r2SCAN+rVV10 shifted to the HSE06 gap predicts that Cs2ReBr2Cl4 (I4/mmm) has an optical absorption edge at 1 μm⁻¹ (direct transitions only) of 3.16 eV, a computed onset–gap separation (E_onset − E_gap) of 0.10 eV, an optical absorption edge at 10 μm⁻¹ (direct transitions only) of 3.21 eV, an absorption coefficient at 589 nm from direct transitions of 0.00 per μm and an ideal solar conversion efficiency of a 0.5 micron thick PV cell without phonon-assisted absorption of 1.5 %.
r2SCAN+U shifted to the HSE06 gap gives DyCrTeO6 (P-31c) (remark: 4f levels left out) an optical absorption edge at 1 μm⁻¹ (direct transitions only) of 4.79 eV, a computed onset–gap separation (E_onset − E_gap) of 0.31 eV, an optical absorption edge at 10 μm⁻¹ (direct transitions only) of 4.98 eV, an absorption coefficient at 589 nm from direct transitions of 0.00 per μm and an ideal solar conversion efficiency of a 0.5 micron thick PV cell without phonon-assisted absorption of 0.0 %.
r2SCAN shifted to the HSE06 gap gives La2TeO5 (P21/c) an optical absorption edge at 1 μm⁻¹ (direct transitions only) of 4.16 eV, a computed onset–gap separation (E_onset − E_gap) of 0.15 eV, an optical absorption edge at 10 μm⁻¹ (direct transitions only) of 4.60 eV, an absorption coefficient at 589 nm from direct transitions of 0.00 per μm and an ideal solar conversion efficiency of a 0.5 micron thick PV cell without phonon-assisted absorption of 0.0 %.
r2SCAN+rVV10 shifted to the HSE06 gap predicts that C16H26Co2O4P2 (P-1) has an optical absorption edge at 1 μm⁻¹ (direct transitions only) of 4.24 eV, a computed onset–gap separation (E_onset − E_gap) of 0.05 eV, an optical absorption edge at 10 μm⁻¹ (direct transitions only) of 4.58 eV, an absorption coefficient at 589 nm from direct transitions of 0.00 per μm and an ideal solar conversion efficiency of a 0.5 micron thick PV cell without phonon-assisted absorption of 0.0 %.
r2SCAN+U shifted to the HSE06 gap gives MgMnF6 (R-3) an optical absorption edge at 1 μm⁻¹ (direct transitions only) of 5.39 eV, a computed onset–gap separation (E_onset − E_gap) of 0.20 eV, an optical absorption edge at 10 μm⁻¹ (direct transitions only) of 6.05 eV, an absorption coefficient at 589 nm from direct transitions of 0.00 per μm and an ideal solar conversion efficiency of a 0.5 micron thick PV cell without phonon-assisted absorption of 0.0 %.
r2SCAN shifted to the HSE06 gap gives alpha-LiGaO2 (R-3m) an optical absorption edge at 1 μm⁻¹ (direct transitions only) of 6.17 eV, a computed onset–gap separation (E_onset − E_gap) of 0.25 eV, an optical absorption edge at 10 μm⁻¹ (direct transitions only) of 6.56 eV, an absorption coefficient at 589 nm from direct transitions of 0.00 per μm and an ideal solar conversion efficiency of a 0.5 micron thick PV cell without phonon-assisted absorption of 0.0 %.
r2SCAN+rVV10 shifted to the HSE06 gap predicts that AlO(OH) (aluminum oxyhydroxide) (Cmc21) has an optical absorption edge at 1 μm⁻¹ (direct transitions only) of 7.47 eV, a computed onset–gap separation (E_onset − E_gap) of 0.14 eV, an optical absorption edge at 10 μm⁻¹ (direct transitions only) of 8.72 eV, an absorption coefficient at 589 nm from direct transitions of 0.00 per μm and an ideal solar conversion efficiency of a 0.5 micron thick PV cell without phonon-assisted absorption of 0.0 %.
r2SCAN+rVV10 shifted to the HSE06 gap predicts that C11H15Cl6NO3 (P21) has an optical absorption edge at 1 μm⁻¹ (direct transitions only) of 6.04 eV, a computed onset–gap separation (E_onset − E_gap) of 0.73 eV, an optical absorption edge at 10 μm⁻¹ (direct transitions only) of 6.56 eV, an absorption coefficient at 589 nm from direct transitions of 0.00 per μm and an ideal solar conversion efficiency of a 0.5 micron thick PV cell without phonon-assisted absorption of 0.0 %.
r2SCAN+U shifted to the HSE06 gap predicts that FeGaF5 (Immm) has an optical absorption edge at 1 μm⁻¹ (direct transitions only) of 6.43 eV, a computed onset–gap separation (E_onset − E_gap) of 2.65 eV, an optical absorption edge at 10 μm⁻¹ (direct transitions only) of 7.80 eV, an absorption coefficient at 589 nm from direct transitions of 0.00 per μm and an ideal solar conversion efficiency of a 0.5 micron thick PV cell without phonon-assisted absorption of 0.0 %.
r2SCAN shifted to the HSE06 gap predicts that K3Na4Si3(BF4)F18 (Imm2) has an optical absorption edge at 1 μm⁻¹ (direct transitions only) of 10.27 eV, a computed onset–gap separation (E_onset − E_gap) of 0.64 eV, an optical absorption edge at 10 μm⁻¹ (direct transitions only) of 10.87 eV, an absorption coefficient at 589 nm from direct transitions of 0.00 per μm and an ideal solar conversion efficiency of a 0.5 micron thick PV cell without phonon-assisted absorption of 0.0 %.
r2SCAN shifted to the HSE06 gap predicts that Cs2U3HfO12 (R-3m) has an optical absorption edge at 1 μm⁻¹ (direct transitions only) of 4.22 eV, a computed onset–gap separation (E_onset − E_gap) of 0.50 eV, an optical absorption edge at 10 μm⁻¹ (direct transitions only) of 4.56 eV, an absorption coefficient at 589 nm from direct transitions of 0.00 per μm and an ideal solar conversion efficiency of a 0.5 micron thick PV cell without phonon-assisted absorption of 0.0 %.
r2SCAN shifted to the HSE06 gap predicts that NbO(AsO4) (Pna21) has an optical absorption edge at 1 μm⁻¹ (direct transitions only) of 4.44 eV, a computed onset–gap separation (E_onset − E_gap) of 0.04 eV, an optical absorption edge at 10 μm⁻¹ (direct transitions only) of 4.88 eV, an absorption coefficient at 589 nm from direct transitions of 0.00 per μm and an ideal solar conversion efficiency of a 0.5 micron thick PV cell without phonon-assisted absorption of 0.0 %.
r2SCAN+rVV10 shifted to the HSE06 gap predicts that C13H8O3S (C2/c) has an optical absorption edge at 1 μm⁻¹ (direct transitions only) of 3.73 eV, a computed onset–gap separation (E_onset − E_gap) of 0.09 eV, an optical absorption edge at 10 μm⁻¹ (direct transitions only) of 3.82 eV, an absorption coefficient at 589 nm from direct transitions of 0.00 per μm and an ideal solar conversion efficiency of a 0.5 micron thick PV cell without phonon-assisted absorption of 0.5 %.
r2SCAN shifted to the HSE06 gap with spin–orbit coupling predicts that Bi2MgTiO6 (bismuth magnesium titanate) (P21/c) has an optical absorption edge at 1 μm⁻¹ (direct transitions only) of 3.36 eV, a computed onset–gap separation (E_onset − E_gap) of 0.30 eV, an optical absorption edge at 10 μm⁻¹ (direct transitions only) of 3.61 eV, an absorption coefficient at 589 nm from direct transitions of 0.00 per μm and an ideal solar conversion efficiency of a 0.5 micron thick PV cell without phonon-assisted absorption of 1.8 %.
r2SCAN+rVV10 shifted to the HSE06 gap predicts that ordered Cs0.25Rb0.25Na0.5Br (P2/m) has an optical absorption edge at 1 μm⁻¹ (direct transitions only) of 5.30 eV, a computed onset–gap separation (E_onset − E_gap) of 0.06 eV, an optical absorption edge at 10 μm⁻¹ (direct transitions only) of 6.21 eV, an absorption coefficient at 589 nm from direct transitions of 0.00 per μm and an ideal solar conversion efficiency of a 0.5 micron thick PV cell without phonon-assisted absorption of 0.0 %.
r2SCAN+rVV10 shifted to the HSE06 gap predicts that NdTbH2I4 (P-6m2) (remark: 4f levels left out) has an optical absorption edge at 1 μm⁻¹ (direct transitions only) of 3.81 eV, a computed onset–gap separation (E_onset − E_gap) of 0.25 eV, an optical absorption edge at 10 μm⁻¹ (direct transitions only) of 4.12 eV, an absorption coefficient at 589 nm from direct transitions of 0.00 per μm and an ideal solar conversion efficiency of a 0.5 micron thick PV cell without phonon-assisted absorption of 0.2 %.